formula  space group  system  theory  remark  result
A-La2O3  -  complex of an O interstitial and an O interstitial, charge -1, spin 1/2, about C1 symmetry, nucleus: O with 1 O at 1.44 Å and 4 La at 2.47 to 3.11 Å, part of the defect, 5.64 Å from the atom with the most spin  PBEsol on HSE06 geometries  this charge is never the stable one  isotropic ¹⁷O hyperfine constant A_iso 0.01 MHz; anisotropic ¹⁷O hyperfine coupling constant b (A∥ = a + 2b) -0.53 MHz; ¹⁷O quadrupolar coupling constant CQ -16.9 MHz; net unpaired spin inside the atomic Voronoi polyhedron 0.002 electrons
periclase (MgO)  -  complex of a Li dopant on a Mg site and H in an interstitial position, charge -1, spin 1/2, about C3v symmetry, nucleus: O with 1 H at 1.90 Å and 5 Mg at 1.98 to 2.14 Å, 1.9 Å from the atom with the most spin, mean of 3 alike  r2SCAN on HSE06 geometries  this charge is never the stable one; in a test radical the isotropic part was over 25% off the all-electron value  isotropic ¹⁷O hyperfine constant A_iso -114 MHz; anisotropic ¹⁷O hyperfine coupling constant b (A∥ = a + 2b) -22.1 MHz
anatase TiO2  I41/amd  Ni on Ti's site, charge +1, spin 1/2, about Cs symmetry, nucleus: O with 1 Ni at 1.84 Å and 2 Ti at 1.95 to 1.97 Å, 3.65 Å from the atom with the most spin  PBEsol on HSE06 geometries  a lower, rearranged state exists  isotropic ¹⁷O hyperfine constant A_iso 3.63 MHz; anisotropic ¹⁷O hyperfine coupling constant b (A∥ = a + 2b) 5.02 MHz; ¹⁷O quadrupolar coupling constant CQ -5.91 MHz; net unpaired spin inside the atomic Voronoi polyhedron 0.019 electrons
cubic Y2O3  -  complex of an Al dopant on an Y site and a Hf dopant on an Y site, charge 0, spin 1/2, on the Y site with 6 O at a mean 2.28 Å and the Y site with 6 O at a mean 2.28 Å, about C1 symmetry, nucleus: O with 1 Hf at 2.08 Å and 3 Y at 2.27 to 2.33 Å, 4.16 Å from the atom with the most spin  HSE  -  isotropic ¹⁷O hyperfine constant A_iso -14.4 MHz; anisotropic ¹⁷O hyperfine coupling constant b (A∥ = a + 2b) -2.41 MHz; ¹⁷O quadrupolar coupling constant CQ -0.88 MHz; asymmetry parameter of the electric-field-gradient (EFG) tensor 0.51; net unpaired spin inside the atomic Voronoi polyhedron 0.054 electrons; spin-up minus spin-down s occupation in the atom's PAW sphere 0.002 electrons
ZrHfO4  Pc  Ag dopant on a Hf site, polar orthorhombic phase, Hf and Zr in alternate (001) planes, charge -2, spin 1/2, about C1 symmetry, nucleus: O with 1 Hf at 2.01 Å, 1 Zr at 2.10 Å and 1 Ag at 2.16 Å, 2.16 Å from the atom with the most spin  PBEsol on HSE06 geometries  -  isotropic ¹⁷O hyperfine constant A_iso -44.4 MHz; anisotropic ¹⁷O hyperfine coupling constant b (A∥ = a + 2b) -20.3 MHz; ¹⁷O quadrupolar coupling constant CQ -3.33 MHz; net unpaired spin inside the atomic Voronoi polyhedron 0.131 electrons
baddeleyite (ZrO2)  -  Ga dopant on a Zr site, charge +2, spin 3/2, about C1 symmetry, nucleus: O with 3 Zr at 2.18 to 2.24 Å, 2.62 Å from the atom with the most spin  DD-PBE0 on HSE06 geometries  a lower, rearranged state exists  isotropic ¹⁷O hyperfine constant A_iso -14.5 MHz; anisotropic ¹⁷O hyperfine coupling constant b (A∥ = a + 2b) -39.5 MHz; ¹⁷O quadrupolar coupling constant CQ -13.0 MHz; net unpaired spin inside the atomic Voronoi polyhedron 0.775 electrons
monoclinic Ga2O3  -  complex of a Fe dopant on a Ga site and a S dopant on an O site, charge +2, spin 5/2, on the O site with 3 Ga at a mean 1.91 Å and the Ga site with 6 O at a mean 2.00 Å, about C1 symmetry, nucleus: O with 3 Ga at 1.88 to 2.11 Å and 1 Fe at 1.95 Å, 1.95 Å from the atom with the most spin  DD-PBE0 on HSE06 geometries  -  isotropic ¹⁷O hyperfine constant A_iso -11.7 MHz; anisotropic ¹⁷O hyperfine coupling constant b (A∥ = a + 2b) -3.58 MHz; ¹⁷O quadrupolar coupling constant CQ -2.42 MHz; net unpaired spin inside the atomic Voronoi polyhedron 0.139 electrons
baddeleyite-type HfO2  -  complex of a Ca dopant on a Hf site and a Ta dopant on a Hf site, charge -2, spin 1/2, about C1 symmetry, nucleus: O with 1 Ta at 2.04 Å and 2 Hf at 2.06 to 2.12 Å, 2.04 Å from the atom with the most spin  DD-PBE0 on HSE06 geometries  -  isotropic ¹⁷O hyperfine constant A_iso 3.34 MHz; anisotropic ¹⁷O hyperfine coupling constant b (A∥ = a + 2b) -3.37 MHz; net unpaired spin inside the atomic Voronoi polyhedron 0.039 electrons
HfSiO4  I41/amd  complex of an Y dopant on a Hf site and H in an interstitial position, charge -1, spin 1/2, about C1 symmetry, nucleus: O with 1 Si at 1.64 Å and 2 Hf at 2.12 to 2.28 Å, 2.02 Å from the atom with the most spin  PBEsol on HSE06 geometries  this charge is never the stable one  isotropic ¹⁷O hyperfine constant A_iso -33.7 MHz; anisotropic ¹⁷O hyperfine coupling constant b (A∥ = a + 2b) -13.5 MHz; ¹⁷O quadrupolar coupling constant CQ -2.39 MHz; net unpaired spin inside the atomic Voronoi polyhedron 0.080 electrons
alpha-quartz SiO2  -  complex of a Hf dopant on a Si site and an O interstitial, charge +2, spin 1, about C1 symmetry, nucleus: O with 1 Si at 1.62 Å and 1 Hf at 1.93 Å, 2.57 Å from the atom with the most spin  PBEsol on HSE06 geometries  -  isotropic ¹⁷O hyperfine constant A_iso -5.54 MHz; anisotropic ¹⁷O hyperfine coupling constant b (A∥ = a + 2b) -4.36 MHz; ¹⁷O quadrupolar coupling constant CQ -2.83 MHz; net unpaired spin inside the atomic Voronoi polyhedron 0.054 electrons
tetragonal TiSrO3  I4/mcm  Mn dopant on a Ti site, charge -1, spin 2, about C1 symmetry, nucleus: O with 1 Ti at 1.83 Å, 1 Mn at 2.09 Å and 4 Sr at 2.65 to 2.82 Å, 2.09 Å from the atom with the most spin, mean of 2 alike  r2SCAN on HSE06 geometries  some of the distortion may be the host's own; in a test radical the isotropic part was over 25% off the all-electron value  isotropic ¹⁷O hyperfine constant A_iso -17.9 MHz; anisotropic ¹⁷O hyperfine coupling constant b (A∥ = a + 2b) -1.85 MHz
alpha-quartz GeO2  P3121  complex of an Y dopant on a Ge site and an O vacancy, charge 0, spin 1/2, about C1 symmetry, nucleus: O with 2 Ge at 1.74 to 1.76 Å, 3.36 Å from the atom with the most spin  PBEsol on HSE06 geometries  this charge is never the stable one  isotropic ¹⁷O hyperfine constant A_iso -8.40 MHz; anisotropic ¹⁷O hyperfine coupling constant b (A∥ = a + 2b) -2.53 MHz; ¹⁷O quadrupolar coupling constant CQ -7.24 MHz; net unpaired spin inside the atomic Voronoi polyhedron 0.023 electrons
wurtzite ZnO  P63mc  Rh on Zn's site, charge +1, spin 1, about C3v symmetry, nucleus: O with 3 Zn at 1.97 to 2.01 Å and 1 Rh at 2.04 Å, 2.04 Å from the atom with the most spin, mean of 3 alike  DD-PBE0 on HSE06 geometries  -  isotropic ¹⁷O hyperfine constant A_iso -27.5 MHz; anisotropic ¹⁷O hyperfine coupling constant b (A∥ = a + 2b) -7.16 MHz; ¹⁷O quadrupolar coupling constant CQ 2.63 MHz; net unpaired spin inside the atomic Voronoi polyhedron 0.173 electrons
ZrSiO4  I41/amd  P on Si's site, charge -2, spin 1/2, about C1 symmetry, nucleus: O with 2 Zr at 1.92 to 2.02 Å, 2.67 Å from the atom with the most spin  DD-PBE0 on HSE06 geometries  this charge is never the stable one  isotropic ¹⁷O hyperfine constant A_iso -27.2 MHz; anisotropic ¹⁷O hyperfine coupling constant b (A∥ = a + 2b) -2.26 MHz; ¹⁷O quadrupolar coupling constant CQ 1.31 MHz; net unpaired spin inside the atomic Voronoi polyhedron 0.029 electrons
α-Al2O3  R-3c  complex of an Y dopant on an Al site and an Y dopant on an Al site, charge -1, spin 1/2, about C1 symmetry, nucleus: O with 3 Al at 1.81 to 2.04 Å and 1 Y at 2.26 Å, 3.09 Å from the atom with the most spin  PBEsol on HSE06 geometries  -  isotropic ¹⁷O hyperfine constant A_iso -58.7 MHz; anisotropic ¹⁷O hyperfine coupling constant b (A∥ = a + 2b) -2.70 MHz; ¹⁷O quadrupolar coupling constant CQ 3.49 MHz; net unpaired spin inside the atomic Voronoi polyhedron 0.050 electrons
Si2N2O  Cmc21  B on Si's site next to O on N's site, charge -1, spin 1/2, about C1 symmetry, nucleus: O with 2 Si at 1.60 to 1.64 Å, 2.92 Å from the atom with the most spin  HSE  this charge is never the stable one  isotropic ¹⁷O hyperfine constant A_iso -51.6 MHz; anisotropic ¹⁷O hyperfine coupling constant b (A∥ = a + 2b) -8.22 MHz; ¹⁷O quadrupolar coupling constant CQ -5.15 MHz; asymmetry parameter of the electric-field-gradient (EFG) tensor 0.57; net unpaired spin inside the atomic Voronoi polyhedron 0.073 electrons; spin-up minus spin-down s occupation in the atom's PAW sphere 0.006 electrons